First-principles data

reactant complex of the gas-phase protolysis MoH2Cp2 + HI → MoH2CpI + CpH, singlet; r2SCAN-D4//ωB97X-D3(BJ) (remark: not checked against measurements); enthalpy change from the free reactants at 298 K -36.3 kJ mol⁻¹
the product complex of the gas-phase ligand exchange AlH(CH3)2 + SiH2I2 → Al(CH3)2I + SiH3I, singlet; PW6B95-D3(BJ)//ωB97X-D3(BJ) (remark: not checked against measurements); enthalpy change from the free reactants at 298 K -120.5 kJ mol⁻¹
post-reaction complex of the ligand exchange Si(CH₃)₄ + BH₃ → SiH(CH₃)₃ + BH₂CH₃ in the gas phase, singlet; ωB97M-V//ωB97X-D3(BJ) (remark: not checked against measurements); enthalpy change from the free reactants at 298 K -36.7 kJ mol⁻¹
the product complex of the gas-phase reaction Hf(CH3O)(MeCp)2(CH3) + HOSiH2OSiH2OH → Hf(OSiH2OSiH2OH)(MeCp)2(CH3) + CH3OH, singlet; second reactant: a molecular model of a pair of neighbouring silanols; surface modeled: silica; r2SCAN-D4//ωB97X-D3(BJ) (remark: not checked against measurements); enthalpy change from the free reactants at 298 K -80.5 kJ mol⁻¹
the reactant complex of the gas-phase reaction SiCl3(CH2CH2CH3) + Si(O)(OSiH3)3 → SiCl3(CH2CH2CH2) + Si(OH)(OSiH3)3, doublet; second reactant: a molecular model of a non-bridging oxygen, which is an Si-O radical; surface modeled: silica; ωB97M-V//ωB97X-D3(BJ) (remark: not checked against measurements); enthalpy change from the free reactants at 298 K -26.8 kJ mol⁻¹
the reactant complex of the gas-phase reaction Al(CH3CH(CH3)O)(CH3)2 + SiH(NH2)3 → AlH(CH3CH(CH3)O)(CH3) + Si(CH3)(NH2)3, singlet; second reactant: a molecular model of a hydride on nitride; surface modeled: silicon nitride; r2SCAN-D4//ωB97X-D3(BJ) (remark: not checked against measurements); enthalpy change from the free reactants at 298 K -111.4 kJ mol⁻¹
entrance complex for the RuOF₃ + CH₃F abstraction channel of the gas-phase RuOF₄ + CH₃ reaction, doublet; PW6B95-D3(BJ)//ωB97X-D3(BJ) (remark: not checked against measurements); enthalpy change from the free reactants at 298 K -15.7 kJ mol⁻¹
ligand-exchange intermediate for HfCl₄(g) + AlH(CH₃)₂(g) → HfHCl₃(g) + Al(CH₃)₂Cl(g), singlet, with both the old and the new bonds; r2SCAN-D4//ωB97X-D3(BJ) (remark: not checked against measurements); enthalpy change from the free reactants at 298 K -95.6 kJ mol⁻¹